Crystal & Space group & Case & measured & Theory & Remark & Result \\
\hline
LaBiFe2O6 & R32 & - & - & r2SCAN & - & max. atomic spin moment m_s 4.061 Bohr magnetons; mean density of states in a window of roughly ±0.4 eV centred on E_F 0.182 states/eV per atom; spin polarization ratio near the Fermi energy -33.78 % \\
Mn3HgS3Te & Pmm2 & - & - & HLE17 & not the ground state & max. atomic spin moment m_s 4.562 Bohr magnetons \\
MoWOF8 & Cm & - & - & r2SCAN+rVV10 & doubtful: two programs disagree under rVV10 & max. atomic spin moment m_s 0.967 Bohr magnetons \\
TaFeO4 & I-4m2 & - & TaFeO4 (P42/mnm): ordered moment 2.96 μB (for Fe, 77 K) & PBEsol & - & max. atomic spin moment m_s 3.622 Bohr magnetons \\
EuC2 & I4/mmm & +3% biaxial strain in the (001) plane, other dimensions held & - & r2SCAN & - & max. atomic spin moment m_s 6.670 Bohr magnetons; E_strain 12.33 meV/atom; average in-plane stress (σ_xx + σ_yy)/2 (tensile > 0) 3.657 GPa \\
CrAuSe2 & R3m & - & - & LDA & - & max. atomic spin moment m_s 2.752 Bohr magnetons \\
NiCuO2 & C2/m & (001) biaxial strain, ε = +0.5% & - & r2SCAN+SOC & doubtful & max. atomic spin moment m_s 1.532 Bohr magnetons; largest single-atom μ_orb (magnitude) 0.075 Bohr magnetons \\
SnNiCdSe4 & I-4 & cell parameters taken from CdZnSnSe4 & - & r2SCAN & - & max. atomic spin moment m_s 1.290 Bohr magnetons \\
CoKO2 & P4/nmm & (001) biaxial strain, ε = +2% & - & r2SCAN+rVV10 & not the ground state & max. atomic spin moment m_s 2.794 Bohr magnetons; E_strain 6.907 meV/atom; average in-plane stress (σ_xx + σ_yy)/2 (tensile > 0) 3.845 GPa \\
CrCoCu2O4 & C2/m & - & - & HSE06 & - & max. atomic spin moment m_s 2.827 Bohr magnetons \\
Hg2Mn2MgTe5 & Imm2 & - & - & r2SCAN50 & not the ground state & max. atomic spin moment m_s 4.787 Bohr magnetons \\
AlCrSe3 & Cmc21 & - & - & HSE06 & - & max. atomic spin moment m_s 3.150 Bohr magnetons \\
V3Mg2O8 & P63mc & cell parameters taken from Mg2Mo3O8 & - & PBEsol & - & max. atomic spin moment m_s 0.808 Bohr magnetons \\
TaVO4 & I41md & - & - & HSE06 & - & max. atomic spin moment m_s 1.655 Bohr magnetons \\
MnLaSbO6 & P312 & (10-10)-plane biaxial strain: -3%, cell clamped out of plane & - & LDA & - & max. atomic spin moment m_s 2.822 Bohr magnetons \\
Mg2V2IBr7 & Cm & - & - & BEEF-vdW & not the ground state & max. atomic spin moment m_s 2.682 Bohr magnetons \\